Pd [Fm-3m, No. 225], S hopping between interstitial positions, H2S and H2 partial pressures of 1 bar each, dilute-solution approximation, compound formation neglected
functional: RPBE + harmonic transition-state theory on rescaled r²SCAN geometries and vibrations
remark: not checked against measurements; run without spin, though r2SCAN would give the crystal moments
log₁₀ of the permeability Φ (atoms m⁻¹ s⁻¹) at 100 °C: -1.7
log₁₀ of the permeability Φ (atoms m⁻¹ s⁻¹) at 400 °C: 7.9
log₁₀ of the permeability Φ (atoms m⁻¹ s⁻¹) at 800 °C: 12.4

junction of (001)-oriented bcc molybdenum with (10-10)-oriented hcp ruthenium, written bottom/top, 7:6 surface unit cells matched, mismatch strain up to 1.5%, each crystal twisted by 11° from the previous one (close-packed rows)
functional: DFT (PBEsol)
remark: the same calculation in r2SCAN missed its lab check; an idealized interface; a lower structure may exist
W_ad of the Mo/Ru interface with Mo below: 5.33 J/m^2

added hydrogen atom in amorphous Pd80Si20, results from individual cells averaged
functional: DFT (r2SCAN)
remark: this method missed its lab check on diffusion barriers; a learned potential made the glass
zero-point correction to the solution energy at the most stable site (from H2 gas): -0.01 eV
zero-point correction to the activation energy of permeation (from H2 gas): 0.03 eV
zero-point correction to the activation energy of diffusion: 0.04 eV

hydroxylated ZrO2(-111) in the monoclinic phase, with 4.5 bridging OH/nm², reaction O-H* + HfCl4 → O-HfCl3* + HCl at a full inhibitor layer of trimethoxy(propyl)silane (bound by Si(nPr)(OMe)3 + H* → SiC5H13O2* + CH4O; 2.3 per nm²), 1.33 nm² slab cell, gas phase at 10 Pa
functional: transition-state theory on ωB97M-V//r²SCAN+rVV10
remark: not checked against measurements; other bonds change too; with estimated vibrations
Arrhenius activation energy referenced to the adsorbed state at 250 °C: 0.67 eV
common logarithm of the forward reaction rate coefficient (per second, from the adsorbed state) at 250 °C: 4.9
log10(k_rev/s⁻¹) at 250 °C: 10.8
log10 of the reactive sticking coefficient at 250 °C: -8.4

the reaction Rh(CH2CHCH2)(CO)2* → Rh(CH2CCH2)(CO)2* + H* on Si-terminated MnP-type RhSi(011) (axes b < a < c)
functional: rev-vdW-DF2
remark: the barrier may be too low, as DFT didn't follow the whole path
carbon-hydrogen distance in the activated complex (bond being broken): 1.72 Å
magnitude of the imaginary frequency at the transition state in the rigid-slab approximation: 790 cm⁻¹
Bader charge on the adsorbate in the transition state (net): -1.19 e
zero-point energy correction to the forward activation energy: -0.18 eV

oxygen vacancy in amorphous indium–gallium–zinc oxide (In:Ga:Zn atomic ratio 2:3:1), Fermi energy at E_C, chemical potential set by ½O2
functional: hybrid DFT (HSE06)
remark: a learned potential made the glass; not checked against measurements; some of its traps are shallow in r2SCAN, and may ionise in a larger cell
σ(E_f) over sites, q = 0: 0.46 eV

CdTe [F-43m, No. 216], vacancy Frank partial, b = 1/3⟨111⟩, ξ = ⟨110⟩, SF plane (111), best core geometry from the search, dipole configuration under periodic boundary conditions, core spacing 22 Å
functional: DFT (r2SCAN)
remark: the same calculation in HSE06 missed its lab check
highest occupied level relative to the bulk VBM, over both cores (bulk band gap 1.17 eV): 0.76 eV
lowest unoccupied state above the bulk valence band maximum, over both dislocation cores, for a bulk band gap of 1.17 eV: 1.17 eV

reaction Ir(acac)3* → Ir(CH3C(O)CC(CH3)O)(acac)2* + H* on Ir(111) precovered with 7.4 Si per nm², 1.61 nm² cell, acac: acetylacetonate
functional: rev-vdW-DF2
carbon-hydrogen distance in the activated complex (bond being broken): 1.66 Å
magnitude of the imaginary frequency at the transition state in the rigid-slab approximation: 1055 cm⁻¹
Bader charge on the adsorbate in the transition state (net): -1.77 e
zero-point energy correction to the forward activation energy: -0.18 eV

non-crystalline In–Ga–Zn oxide with [In]:[Ga]:[Zn] = 3:2:1, O atom (bonded to 3 In and 1 Ga; 3.94 Å from the defect) at interstitial H (charge +1; as a hydroxyl; nearest metals Ga at 2.4 Å, In at 2.6 Å, Zn at 2.6 Å, Ga at 2.8 Å and In at 3.1 Å)
functional: HSE06 on r²SCAN geometries
remark: such values missed their lab check; a learned potential made the glass
nuclear quadrupole coupling constant C_Q of ¹⁷O: 2.59 MHz

4H-SiC, Ni_i center, μ_tot(q = +2) = 2 μB, μ_tot(q = +1) = 1 μB, q = +1 in a metastable atomic configuration
functional: DD-r²SCAN
ε(2+/+) − E_v: 0.77 eV
E_c − ε(2+/+): 2.73 eV

P42/nmc-phase ZrO2 whose cation sites are 18.8% Yb and whose O sites are 4.69% vacant, the vacancies compensating the dopant, stress-free, Zr26Yb6O61 SQS supercell, one configuration
functional: HSE06 on r²SCAN+rVV10 geometries
remark: the same calculation in r2SCAN+rVV10 missed its lab check; the polar phase is strongly distorted; nearer to cubic than to tetragonal
ΔE relative to the polar Pca2_1 phase: -58.6 meV per formula unit

amorphous Ta2O5, one H2O molecule, at one cell's lowest site, centred 2.45 Å from the nearest atom of the undisturbed glass, closest contact H to O 1.88 Å, at rest
functional: r²SCAN+rVV10
remark: a learned potential made the glass; for the intact gas, which may also react with the glass
7th highest harmonic frequency of the guest (host atoms fixed): 340 cm⁻¹
8th highest harmonic frequency of the guest (host atoms fixed): 210 cm⁻¹
9th highest harmonic frequency of the guest (host atoms fixed): 190 cm⁻¹

beta-Si3N4 [P6_3/m, No. 176], Zn_Si center, M_tot = 1 μ_B at q = +1, M_tot = 2 μ_B at q = 0
functional: hybrid DFT (HSE06)
remark: the spin is unsure
configuration coordinate displacement ΔQ for the +1/0 transition: 3.98 amu^½ Å
peak atomic displacement for the +1/0 charge-state pair: 0.73 Å

intrinsic (111) fault in a sphalerite-structure Cd0.917Zn0.083Te random alloy, solute atoms not allowed to segregate
functional: PBEsol on r²SCAN geometries
remark: the same calculation in r2SCAN missed its lab check
SFE: 12.2 mJ/m²

zinc-blende AlP [F-43m], Be on Al's site, charge -1, no free-carrier scattering, 1e20 defects/cm³
functional: PBEsol (partly with r²SCAN force constants) + T-matrix and Boltzmann transport
remark: the same calculation in r2SCAN missed its lab check on dopants that give free carriers; the defect's scattering is probably a little low
lattice thermal conductivity κ_L at 300 K including only the force-constant perturbation of the defect: 77.0 W/m·K

near-interfacial oxygen vacancy in the Si4O5N2/Si(001) system, 4.7 Å into the amorphous Si4O5N2 from interface 1, total charge +1, reaction: among the atoms of Si-H-Si, a step that breaks Si-H and forms N-H
functional: HISS + transition-state theory with a kT/h prefactor
remark: one path at one site in one model; a more direct path may be much lower; not checked against measurements
log10 k_f (k_f in s⁻¹, ZPE-corrected) at 125 °C: -29.2
log10 k_f (k_f in s⁻¹, ZPE-corrected) at 400 °C: -11.8

RuSi [Pm-3m, No. 221], hydrogen trapped by the ruthenium vacancy, H coordinated by 1 Ru and 4 Si
functional: DFT (r2SCAN)
d_min(H-Ru): 1.64 Å
d_min(H-Si): 2.10 Å
distance from H to the nearest ideal Ru lattice site (vacant): 1.22 Å

unmodified tungsten (110), ordered monolayer of the alkyne C14H26 (R-C≡CH → RCC* + ½ H2, R = dodecyl), 3.54 molecules per square nanometre, with 1 in the computational cell
functional: optB88-vdW on rev-vdW-DF2 geometries
remark: not checked against measurements
ΔE_rxn per molecule (vs uncoated surface + gas, negative if favourable): -4.97 eV

(2×2)-O/Ru(0001) (1/4 ML O, hcp) with an additional 7.9 F nm⁻² adsorbed, reaction 1/2 F2(g) → F(surface), periodic surface cell, 1.01 nm² in area
functional: r²SCAN+rVV10
remark: this method missed its lab check
average ΔE of reaction over the coverage range from zero to the present coverage: -3.14 eV
average reaction energy from 4.0 per nm² to this coverage: -3.11 eV

C54 TiSi2(001) with one adsorbed N atom per cell, 157 Å² surface cell, with a the shortest axis and c the longest
functional: LAK + Boltzmann transport
remark: the same calculation in r2SCAN missed its lab check on pure metals; the bare face reconstructs in this cell
complement of the specularity parameter, 1 - p (0 for specular scattering): 0.412
surface-scattering contribution to the resistivity–thickness product per surface, thick-film limit, averaged over current directions: 6.75 μΩ cm nm
Δρ·d per surface, thick-film limit, I ∥ [100]: 6.49 μΩ cm nm
Δρ·d per surface, thick-film limit, I ∥ [010]: 7.02 μΩ cm nm
effective diffuse-scattering area per defect: 22.7 Å²
Δ(ρt) relative to the clean surface, per defect per nm²: 3.71 μΩ cm nm

magnesium- and hafnium-codoped wurtzite AlN, with 25% and 25% of cation sites occupied, respectively, fully relaxed, single Al24Mg12Hf12N48 SQS, single domain
functional: DFT (r2SCAN)
remark: not checked against measurements
piezoelectric modulus e33: 3.12 C/m²
piezoelectric modulus e31: -0.68 C/m²
piezoelectric modulus e15: -0.23 C/m²
effective e31 of a clamped film: -3.12 C/m²

α-quartz SiO2 [P3221], Br on O's site
functional: hybrid DFT (HSE06)
d_min(Br–Si), q = +1: 2.26 Å
Br off-site displacement, q = +1: 0.67 Å
d_min(Br–Si), q = -1: 2.12 Å
Br off-site displacement, q = -1: 0.55 Å

Al2O3 on InGaZn4O7 (both amorphous), O atom (bonded to 2 Al at 1.68 to 1.69 Å with an angle of 131°; 3.0 Å into the amorphous Al2O3 from the interface) in a stack
functional: PBEsol ΔSCF on HSE06 geometries
remark: atoms' shifts narrowly missed their lab check; one small model of the interface; includes this model's interface dipole
O 1s core-level shift with respect to the mean binding energy in the a-InGaZn4O7 interior: -0.78 eV
O 1s XPS shift (initial-state part, referenced to the average peak position inside the amorphous InGaZn4O7 film): -2.13 eV
final-state contribution to the O 1s core-level shift relative to the mean line inside the amorphous InGaZn4O7: 1.35 eV

Si3Ge (P-4m2) with Te on 12.5% of the Ge sites (1.5×10²¹ cm⁻³), ordered alloy, periodic array of neutral dopants, at the undoped r2SCAN lattice, no spin-orbit coupling
functional: HSE06 on r²SCAN geometries
remark: this method missed its lab check
Drude effective mass in the c direction of the dopant-free host with the same number of electrons in rigid bands: 0.479 m₀
optical effective mass normal to c of the undoped host at the same electron density in the rigid-band approximation: 0.414 m₀

P42/nmc-phase ZrO2 whose cation sites are 3.12% Ca and whose O sites are 1.56% vacant, the vacancies compensating the dopant, in-plane lattice fixed to the polar phase's (001) plane at +1% biaxial strain, most stable orientation of this phase, one Zr31CaO63 special quasirandom structure
functional: DFT (LDA)
remark: the same calculation in r2SCAN+rVV10 missed its lab check
relative energy with respect to the ferroelectric Pca2_1 film: 20.2 meV per formula unit

gas-phase reaction TiEt(OMe)3 → TiH(OMe)3 + C2H4
functional: transition-state theory on CCSD(T)//PBE0-D3(BJ)
remark: not checked against measurements
log10 of the high-pressure-limit rate constant in s⁻¹ at 200 °C: -4.8
log10 of the high-pressure-limit rate constant in s⁻¹ at 300 °C: -1.7
log10 of the high-pressure-limit rate constant in s⁻¹ at 400 °C: 0.5

an isolated pair of neutral Cd and Ta atoms, lowest electronic state found, relative to the separate atoms
functional: scalar-relativistic MP2
remark: not checked against measurements; lacks spin-orbit coupling, which matters here
E_int at R = 1.8 Å: 9.376 eV
E_int at R = 2 Å: 4.180 eV
E_int at R = 2.2 Å: 1.738 eV
E_int at R = 2.4 Å: 0.621 eV
E_int at R = 2.6 Å: 0.180 eV
E_int at R = 2.8 Å: -0.020 eV

zinc-blende BAs, N hopping between interstitial positions, path: the lowest for long-range travel, charge -1
functional: hybrid DFT (HSE06)
remark: a rival form or path lies close; not checked against measurements
lowest eigenvalue of the saddle-point elastic dipole tensor relative to the orientation-averaged ground state (positive for lattice expansion): -9.3 eV
intermediate principal component of the activation elastic dipole, saddle point minus orientation-averaged ground state (positive if it expands the crystal): -0.2 eV
largest principal value of the saddle-point elastic dipole tensor relative to the orientationally averaged ground-state dipole tensor (positive for lattice expansion): 12.3 eV

bare Cu2O(111), ordered monolayer of the carboxylic acid C13H10O2 (R-COOH → RCOO* + H*, R = biphenyl-4-yl, H* on a surface anion)
functional: r²SCAN+rVV10 on rev-vdW-DF2 geometries
remark: not checked against measurements; a non-stoichiometric surface may be more stable; a small difference, which magnifies errors; at one density or more, not every molecule is bonded to the surface; at one density or more, protons moved, so the layer isn't quite the equation's product; at one density or more, includes a rearrangement of the surface
ΔE_rxn per additional molecule for a coverage change from 3.23 to 4.84 nm⁻² (exothermic if negative): -1.6 eV

gas-phase abstraction Si(CH3)3(N(CH3)2) + CH3 → Si(CH2)(CH3)2(N(CH3)2) + CH4
functional: ωB97M-V//ωB97X-D3(BJ)
remark: this method missed its lab check on activation energies
activation enthalpy ΔH‡ at 298 K for the doublet pathway from isolated reactants: 50.2 kJ mol⁻¹

rhombohedral AlF3, O_i center
functional: r²SCAN with HSE06 band edges
remark: a lower state may be missing
q_max (stable charge states): 1 e

wurtzite Al0.67Sc0.33N(0001) capacitor with short-circuited Al(111) electrodes, 8 cation planes thick, ordered alloy with zigzag chains of the rarer cation, fcc Al strained to fit the film, abrupt single-domain model, with 1/3 N removed and 1/3 O added for each outermost cation at its top interface, polarized away from the top interface
functional: LDA on r²SCAN+rVV10 geometries
remark: not checked against measurements; an electrode reconstructed in the reference capacitor; includes any change in the interface's reconstruction
energy change from the stoichiometric interface (relative to N2 and O2 at 0 K, uncorrected): -2.93 eV per N replaced